LiCa2NiN2 (Pmmm); r2SCAN; density: 3.18 g/cc; cohesive energy: 4.10 eV atom⁻¹; density of states at the Fermi level: 0.205 per eV per atom